Calculated properties

N-Nb2O5 (space group C2/m), (001) slab, 3 O termination above O, 3 O and 4 Nb, from the bulk band edges
functional: r²SCAN
ionization potential: 6.49 eV
experiment: Nb2O5 (phase not stated): ionisation energy 7.79 eV